{"formula": "tetragonal UPdSb2", "sg": "P4/nmm", "xc": "hybrid DFT (HSE06)", "density of states within about 0.4 eV of the Fermi level [states/eV per atom]": 0.490, "largest spin moment on one atom [μB]": 2.507}
{"formula": "trigonal Cr4Ge2CN", "sg": "P-3m1", "case": "AFM stacking of FM (11-20) layers", "xc": "DFT-PBEsol", "density of states within about 0.4 eV of the Fermi level [states/eV per atom]": 0.874, "largest spin moment on one atom [μB]": 1.072, "energy relative to the ferromagnetic start [meV per Cr atom]": -7.65}
{"formula": "orthorhombic VW3Se8", "sg": "Pmm2", "case": "-1.5% biaxial strain in (010), no Poisson relaxation", "xc": "TASK", "density of states within about 0.4 eV of the Fermi level [states/eV per atom]": 0.248}
{"formula": "PuB12", "sg": "Fm-3m", "case": "+3% uniaxial strain along [001], other dimensions held", "xc": "hybrid DFT (HSE06)", "density of states within about 0.4 eV of the Fermi level [states/eV per atom]": 0.107, "spin polarisation near the Fermi level [%]": 17.32, "largest spin moment on one atom [μB]": 4.326}
{"formula": "orthorhombic Ti3VMo4Pd4", "sg": "Pmm2", "xc": "hybrid DFT (HSE06)", "density of states within about 0.4 eV of the Fermi level [states/eV per atom]": 0.476}
{"formula": "monoclinic Sc8Au6CdIn", "sg": "C2/m", "xc": "rMS-RPBEl", "density of states within about 0.4 eV of the Fermi level [states/eV per atom]": 0.716}
{"formula": "Sn2S2SeTe", "sg": "P21/m", "xc": "BEEF-vdW", "density of states within about 0.4 eV of the Fermi level [states/eV per atom]": 0.185}
{"formula": "orthorhombic Co5GaC2", "sg": "Immm", "xc": "DFT (r2SCAN)", "remark": "doubtful: it relaxed to a cell whose proportions differ from the given one's by over 8%", "density of states within about 0.4 eV of the Fermi level [states/eV per atom]": 0.600, "largest spin moment on one atom [μB]": 1.774}
{"formula": "Cu6MoO8", "sg": "Pm-3", "case": "-3.6% uniaxial strain along [110], other dimensions held", "xc": "DFT-PBEsol", "density of states within about 0.4 eV of the Fermi level [states/eV per atom]": 0.709, "energy relative to the unstrained cell [meV/atom]": 9.179, "uniaxial stress, positive in tension [GPa]": -7.217}
{"formula": "rhombohedral InGa6N5As2", "sg": "R3m", "xc": "DFT-PBEsol", "density of states within about 0.4 eV of the Fermi level [states/eV per atom]": 0.120}
{"formula": "cubic Zr4Ir7Ge6", "sg": "Im-3m", "case": "constrained to the Zr4Co7Ge6 lattice", "xc": "DFT-PBEsol", "density of states within about 0.4 eV of the Fermi level [states/eV per atom]": 0.238}
{"formula": "orthorhombic Rh4AuMg3", "sg": "Cmmm", "xc": "DFT-PBEsol", "density of states within about 0.4 eV of the Fermi level [states/eV per atom]": 0.866, "energy relative to the P4/mmm order [meV/atom]": 4.847}
{"formula": "TiNi2Si3", "sg": "I4/mmm", "xc": "DFT (LDA)", "density of states within about 0.4 eV of the Fermi level [states/eV per atom]": 0.454}
{"formula": "Mn5Ga2Ge", "sg": "I-4m2", "case": "+1% biaxial strain in the (001) plane", "xc": "DFT-PBEsol", "remark": "not the ground state", "density of states within about 0.4 eV of the Fermi level [states/eV per atom]": 1.046, "largest spin moment on one atom [μB]": 2.504, "energy relative to the unstrained cell [meV/atom]": 0.532, "mean in-plane stress, positive in tension [GPa]": 0.556}
{"formula": "triclinic Ag3AuSb4Te4", "sg": "P-1", "case": "P-1 ordering, 50% unlike pairs", "xc": "hybrid DFT (HSE06)", "density of states within about 0.4 eV of the Fermi level [states/eV per atom]": 0.231}
{"formula": "monoclinic ordered Hf0.4Zr0.6Se0.8Te1.2", "sg": "Cm", "case": "ε = -4.5% along [100], all other strain components zero", "xc": "rev-vdW-DF2", "density of states within about 0.4 eV of the Fermi level [states/eV per atom]": 0.299, "energy relative to the unstrained cell [meV/atom]": 14.18, "uniaxial stress, positive in tension [GPa]": -3.832}